DFT results

cubic Cs2TeF6 [Fm-3m] by HSE → calculated E_gap 5.42 eV
tetragonal trimagnesium diphosphide [P-4m2] by HSE → calculated E_gap 2.38 eV; vs measured: Mg3P2 (Ia-3): band gap 1.6 eV (approximate value)
tetragonal RbCuSe [P4/nmm] by r²SCAN → calculated E_gap 0.62 eV
orthorhombic PbGa2O4 [Ama2] by HSE → calculated E_gap 4.84 eV
trigonal Sn3SeS2 [P3] by r²SCAN → calculated E_gap 1.74 eV
SnOBr2 [Immm] by r2SCAN+rVV10 → calculated E_gap 1.59 eV
rhombohedral Bi2InAlSe6 [R3m] by optB86b-vdW → calculated E_gap 0.51 eV
tetragonal NaOs3O9 [P4/mmm] by r²SCAN → calculated E_gap 0.00 eV
orthorhombic Na3AlP2 [Ibam] by HSE → calculated E_gap 2.20 eV
rhombohedral CuAsTe2 [R3m] by HSE → calculated E_gap 0.52 eV
Zr3Rh5 [Cmcm] by r²SCAN → calculated E_gap 0.00 eV
orthorhombic CsAuTe [Pmma] by DD-r2SCANH with spin-orbit coupling → calculated E_gap 2.14 eV